- OsInGa2 (Pmn21), (101) surface: r2SCAN+rVV10 (remark: may be polar) surface energy per unit area 1.63 J m-2
- L12 AlFe3 (Pm-3m), (111) slab: r2SCAN surface energy per unit area 2.20 J m-2
- nickeline (AsNi), (10-12) slab, non-spin-polarized: r2SCAN surface energy per unit area 0.98 J m-2
- rhombohedral Hf9N8Te8 (R-3m), (0001) slab: r2SCAN surface energy per unit area 0.48 J m-2
- orthorhombic Ni5Sc3Sn5Zr2 (Imm2), (150) slab, non-spin-polarized: r2SCAN surface energy per unit area 1.55 J m-2
- hexagonal Rh2SbTe (P-6m2), (10-12) slab: r2SCAN+rVV10 surface energy per unit area 1.12 J m-2
- hexagonal CaRh2Zn3 (P6/mmm), (11-20) slab: PBEsol surface energy per unit area 1.43 J m-2
- CuAl3PN5 (C2221), (151) surface: r2SCAN (remark: may be polar) surface energy per unit area 2.60 J m-2
- cubic B6Fe22Ga (F-43m), (110) slab: r2SCAN surface energy per unit area 2.50 J m-2
- orthorhombic BaHfO6W2 (Amm2), (100) slab: r2SCAN surface energy per unit area 0.98 J m-2
- tetragonal BiThZr (I4/mmm), (116) slab: r2SCAN+rVV10 surface energy per unit area 1.40 J m-2
- CuZn2ScO4 (P-3m1), (11-20) surface: r2SCAN surface energy per unit area 1.20 J m-2